Simulation summary

## Y-Ag-Sn compound Y2Ag2Sn in P4/mbm, No. 127, (100) surface plane, 3.8 Å film
HSE06 hybrid DFT results
work function: 3.62 eV

## Fe-Co-Pt-Ni compound Fe5Co2Pt2Ni in P4mm, No. 99, (110) surface plane, 5.7 Å film
DFT (PBEsol) results
surface energy σ: 2.57 J/m²

## RbScTe2 (rubidium scandium telluride) in R-3m, No. 166, (11-20) surface plane, 10.6 Å film
HISS results
conduction band minimum below the vacuum level: 2.61 eV

## CePtBi in F-43m
PET-OMat-S (machine-learned potential) results
E_f: -0.92 eV atom⁻¹

## MgY3Ir3Zn2 in Amm2, (010) surface, 6.1 Å film
r2SCAN meta-GGA results
work function: 3.08 eV

## Pt-Au-Ag compound PtAuAg2 in R-3m, No. 166, (11-20) surface plane, 7.0 Å film
TM results
remark: doubtful: it includes the strain energy of another functional's geometry
surface energy σ: 1.68 J/m²

## Rb2KOCl (100) surface in Cmcm, No. 63, 4.1 Å film
DFT (PBEsol) results
surface energy σ: 0.18 J/m²

## NaAgGa2Te4 in I-4
r2SCAN meta-GGA results
Debye temperature from elastic wave velocities: 147.2 K

## Y-Hf-Co compound YHf4Co5 in P4/mmm, No. 123, (101) surface plane, 9.2 Å film
DFT (PBEsol) results
DOS within ~0.2 eV of E_F: 0.815 states/eV per atom
spin polarization near the Fermi level: -7.04 %
largest atomic spin magnetic moment: 0.705 μB

## Ba2AuIn3Al4 in P-4m2
HSE06 hybrid DFT results
E_f: -0.39 eV atom⁻¹

## NbMoS3Se in P1
rev-vdW-DF2 results
cell volume per atom: 19.0 Å³/atom

## Ca2Pd3Sb2 (calcium palladium antimonide) in C2/m, No. 12, (100) surface plane, 5.0 Å film
HISS results
work function: 3.70 eV

## K2PdF6 (potassium palladium fluoride) in P-3m1, No. 164, Cu substituting for Pd, 1 in 6
HSE06 hybrid DFT results
theoretical HOMO-LUMO energy gap ΔE_HL: 1.163 eV
M_tot per cell: 1 μB
largest atomic spin magnetic moment: 0.547 μB

## CuCoNiS4 (copper cobalt nickel sulfide) in Imma, No. 74, neutral Ni-on-S antisite defect (next to 1 Co, 1 Cu and 2 Ni), 28-atom cell, from the pure elements
HSE06 hybrid DFT results
remark: doubtful: it includes the strain energy of another functional's geometry
defect formation energy: 2.02 eV

## NiAgF2 (nickel silver fluoride) in R-3m, No. 166, (11-20) surface plane, 8.7 Å film
r2SCAN meta-GGA results
mean nearest-neighbour distance: 2.123 Å
film thickness (nucleus to nucleus): 7.622 Å
smallest interatomic separation: 1.878 Å

## Hf-Ag-Au compound HfAgAu3 in Amm2, No. 38
SOGGA results
cell volume per atom: 17.4 Å³/atom

## SrMgTiPt2 in I-4m2
SevenNet-l3i5 (machine-learned potential) results
incompressibility: 79 GPa

## ordered Zr0.5Ti2.5Fe2Cu in I4/mmm, No. 139
DFT-LDA results
DOS within ~0.4 eV of E_F: 0.840 states/eV per atom
alloy formation enthalpy from the P4/mmm parent compounds Zr3Fe2Cu and Ti3Fe2Cu: 35.85 meV/atom

## ordered PbSnS1.5Te0.5 in Amm2, No. 38
rVV10 results
E_f: -0.54 eV atom⁻¹

## Zr4Co7Ge6 (zirconium cobalt germanide) in Im-3m, No. 229, Pb substituting for Ge, 1 in 12
r2SCAN+rVV10 results
substitutional energy: 2.21 eV

## CaMg2Au2 in I4/mmm, Li substituting for Mg, 1 in 10
r2SCAN-L results
remark: doubtful: it includes the strain energy of another functional's geometry
substitutional energy: -0.03 eV

## ZrGeO4 in I41/a, Sc substituting for Ge, 1 in 8
r2SCAN meta-GGA results
unit-cell edge length a: 4.910 Å
c-axis length: 10.57 Å
average distance from the dopant site to its 4 nearest neighbors: 1.978 Å
per-atom volume change ΔV/V_0: 1.352 %

## Ag-Al compound Ag2Al in P-62m, No. 189, neutral Ag-on-Al antisite defect (site 1 of 2), 27-atom cell
r2SCAN meta-GGA results
mean outward displacement of first-shell atoms from the defect site: 0.033 Å
largest atomic shift in the host crystal: 0.070 Å

## BaAu2GeTe4 (010) surface in I222, No. 23, 11.9 Å film
r2SCAN meta-GGA results
conduction band minimum below the vacuum level: 4.56 eV